[an independent-particle absorption spectrum with spin-orbit coupling (PBE, with HSE06's shift)] Pb₂OF₂ (Pnma), gap: HSE06, wavelength: 589, thickness: 500: theoretical SOC-included offset of the absorption edge above Eg = 0.03 eV, polarization-dependent absorption edge shift including spin-orbit effects = 0.67 eV, absorption coefficient at 589 nm with SOC = 0.00 per μm, maximum theoretical photovoltaic efficiency of a 500 nm thick absorber layer including spin-orbit coupling = 0.4 %, refractive index at 589 nm including spin-orbit coupling = 2.20, birefringence at 589 nm with SOC = 0.107